compound; symmetry; theory; ε_1 at 633 nm; imaginary part of the dielectric function at 633 nm
Pd4CuZn3 intermetallic; #139; r2SCAN; -6.8; 14